## Dy2Co(SO4)2(TeO3)2 (P-1)
r²SCAN+U results
Curie–Weiss temperature excluding 4f moments: -2.1 K

## Ba2ErRuO6 (Fm-3m)
r²SCAN results
Curie–Weiss temperature excluding 4f moments: -274 K